1. Cd2HgSeTe2 in Cm: Stillinger-Weber (force field) incompressibility 46 GPa
2. SrMg2Zn2 intermetallic in I4/mmm: PBEsol lowest ω_opt(Γ) (< 0 if imaginary) 98.51 cm⁻¹, phonon-limited basal-plane resistivity at room temperature 10.66 micro-ohm cm, phonon-limited resistivity along the c axis at room temperature 9.701 micro-ohm cm, e-ph coupling constant 0.360, electron mean free path at room temperature 10.11 nm
3. NbVMn2 intermetallic in Fm-3m: mBEEF electronic DOS in a window of about ±0.2 eV centered on the Fermi energy 0.374 states/eV per atom
4. WPtNi2 intermetallic in I-4m2: LDA formation energy -0.23 eV atom⁻¹
5. POF in Pna21: GW (G0W0 from PBEsol) calculated E_g^dir 6.238 eV
6. wolframite InTaO4 in P2/c, +4.5% shear strain between [100] and [010]: DD-r2SCANH calculated E_g^dir 6.360 eV
7. Ti4MoIr3 intermetallic in P4/mmm: PBEsol volume 14.8 Å³ per atom
8. lead germanide (PbGe2) in Imm2: r2SCAN+SOC electronic DOS in a window of about ±0.2 eV centered on the Fermi energy 0.096 states/eV per atom
9. BaSrMgMoO6 in F-43m: PBEsol lowest ω_opt(Γ) (< 0 if imaginary) -67.61 cm⁻¹, mean clamped-ion dielectric constant 4.928, isotropically averaged refractive index n(λ → ∞) 2.220, birefringence Δn (n_e − n_o) 0.000
10. barium strontium iron phosphide (BaSrFe4P4) in Cmmm: PBEsol average distance from Sr to its 22 nearest neighbors 3.489 Å
11. Sr2CdSb2 in Cmc21, +0.5% uniaxial strain along [001]: r2SCAN strain energy 0.070 meV per atom, σ (uniaxial, tension positive) 0.131 GPa
12. ordered Sn0.125Ge0.875 in I-42m: GFN1-xTB (tight binding) electronic DOS in a window of about ±0.2 eV centered on the Fermi energy 0.023 states/eV per atom
13. Mg4STe3 in Cm: PBEsol lowest ω_opt(Γ) (< 0 if imaginary) 39.34 cm⁻¹, mean clamped-ion dielectric constant 5.396, isotropically averaged refractive index n(λ → ∞) 2.323
14. yttrium gallium aluminum nitride (YGaAl3N5) in Imm2, +1% biaxial strain in the (100) plane: PBEsol lowest ω_opt(Γ) (< 0 if imaginary) 84.46 cm⁻¹, mean clamped-ion dielectric constant 5.728, isotropically averaged refractive index n(λ → ∞) 2.393
15. MgZrAu2 intermetallic in P63/mmc: PBEsol lowest ω_opt(Γ) (< 0 if imaginary) 50.51 cm⁻¹, phonon-limited basal-plane resistivity at room temperature 63.22 micro-ohm cm, phonon-limited resistivity along the c axis at room temperature 61.76 micro-ohm cm, e-ph coupling constant 0.351, electron mean free path at room temperature 5.298 nm
16. beryllium cadmium zinc telluride (BeCd3ZnTe5) in R3m: SOGGA directionally averaged hole effective mass (harmonic mean) 0.213 m₀